Experiment gives Rh2O3 (III, Pbca) a band gap of 1.2 eV. According to r²SCAN, Rh₂O₃ (rhodium(III) oxide) (No. 167) (spin-unpolarized) has a calculated min. direct gap of 1.20 eV.